thermal ALD of Cu on Cu(111) from Cu(P(CH3)3)(acac), then B2H6, doses: 10 Pa for 2 s then 100 Pa for 10 s, with 5 s purges, acac: acetylacetonate | a mean-field microkinetic model on optB88-vdW//rev-vdW-DF2 (worse than guessing on published processes) (remark: this model missed its lab check; the model has no sink for the precursor's carbon, so any that stays limits growth; unlimited, CVD-like growth from an endless supply of gas) | net Cu growth per cycle (100 °C): 58000 atoms/nm²
thermal ALD of CuAl2 on Al-terminated θ-CuAl2(001) from Cu(hfac)2, then AlH(CH3)2, doses: 10 Pa for 2 s then 100 Pa for 10 s, with 5 s purges, hfac: hexafluoroacetylacetonate | a mean-field microkinetic model on optB88-vdW//rev-vdW-DF2 (worse than guessing on published processes) (remark: this model missed its lab check; the precursor already loosens a ligand as it lands; the model has no sink for the precursor's carbon, so any that stays limits growth; saturation is unsure, as dense layers rebuild the surface; the cycles deposit an excess of the co-reactant's metal, with solid C favoured; the co-reactant alone keeps depositing its own metal; not yet steady) | net Cu growth per cycle (300 °C): 0.13 atoms/nm²